monoclinic W₂O₃I₄ (space group C2/m) by r2SCAN+rVV10 → nearest-neighbor distance averaged over I atoms 2.758 Å